| Compound | Symmetry | System | Theory | Remark | Result |
|---|---|---|---|---|---|
| Mg4Pd5Bi | P4/mmm | (110) surface, 9.1 Å film | PBEsol | - | calculated energy gap 0.00 eV |
| (11$\bar{2}$0)-oriented rhombohedral IrRh$_{2}$Pt surface | R$\bar{3}$m, #166 | 8.1 Å film | vdW-DF-cx | - | calculated energy gap 0.00 eV |
| tetragonal scheelite BiVO4 | I41/a | (101) surface, 4.7 Å film | PBEsol | - | valence band maximum below the vacuum level 6.64 eV |
| Rb2SrCdAs2 | P-4m2 | neutral Rb vacancy, 24-atom cell | r2SCAN | - | calculated largest energy gap near the Fermi level 0.797 eV; calculated occupied-unoccupied gap 0.000 eV |
| rhombohedral Mg$_{3}$Ga$_{2}$O$_{6}$ | R3m, #160 | $\mathrm{V_{O}}^{0}$ (site 3 of 6), 33-atom cell | r2SCAN | - | average nearest-neighbor outward relaxation at the defect site -0.166 Å; maximum atomic displacement in the host lattice 0.166 Å |
| monoclinic Ge$_{2}$Si$_{5}$C | Cm, #8 | $\mathrm{Sn_{Si}}$ (site 4 of 5), 1 in 30 | PET-MAD-S 1.6 (machine-learned potential) | - | substitution energy 0.19 eV |
| tetragonal YAu$_{2}$Al$_{2}$ | I4/mmm, #139 | - | OFR2 | doubtful: it includes the strain energy of another functional's geometry | ΔH$_{f}$ -0.74 eV/atom |
| (11$\bar{2}$0)-oriented trigonal AgZnGa surface | P3m1, #156 | 8.8 Å film | r2SCAN | - | electronic DOS in a window of about ±0.2 eV centered on the Fermi energy 0.286 states/eV per atom |
| RuCo3Ge3Si | R3 | neutral Si-on-Ru antisite, 32-atom cell | r2SCAN | - | electronic DOS in a window of about ±0.4 eV centered on the Fermi energy 0.394 states/eV per atom; electron spin polarization in an energy window around E$_{F}$ -9.30 %; largest single-site spin moment (m$_{max}$) 0.921 Bohr magnetons |
| orthorhombic ordered Si$_{0.5}$Ge$_{0.3}$Sn$_{0.2}$ | Imm2, #44 | $\mathrm{V_{Ge}}^{0}$ (site 3 of 3), 30-atom cell, from the pure elements | r2SCAN | - | formation energy 3.48 eV |
| Sr3Ga2Al2 | C2/m | - | HISS | - | electronic DOS in a window of about ±0.4 eV centered on the Fermi energy 0.400 states/eV per atom |
| tetragonal Y$_{2}$NiAl$_{8}$ | P4/mmm, #123 | $\mathrm{V_{Al}}^{0}$ (site 3 of 3), 33-atom cell | PBEsol | - | electronic DOS in a window of about ±0.4 eV centered on the Fermi energy 0.318 states/eV per atom |
| triclinic Au$_{3}$Cu$_{7}$ | P$\bar{1}$, #2 | $\mathrm{Cu_{Au}}^{0}$ (next to 2 Au and 10 Cu), 30-atom cell, Cu-rich | vdW-DF-cx | doubtful: it includes the strain energy of another functional's geometry | formation energy 0.12 eV |
| (010)-oriented monoclinic Pd$_{4}$Au$_{3}$Sn$_{2}$ surface | C2/m, #12 | 8.3 Å film | r2SCAN+D3(BJ) | doubtful: it includes the strain energy of another functional's geometry | surface formation energy 1.51 J/m^2 |
| Ca$_{2}$Au$_{6}$Sb | - | (10$\bar{1}$0) thin film, about 11 Å thick (on the ordered crystal's own axes), with Pt for the outermost Au | rMS-RPBEl | - | electronic DOS in a window of about ±0.2 eV centered on the Fermi energy 0.354 states/eV per atom |
| tetragonal NbAu$_{2}$ | I4/mmm, #139 | $\mathrm{Au_{Nb}}^{0}$, 27-atom cell, Nb-rich | r2SCAN | - | formation energy 1.27 eV |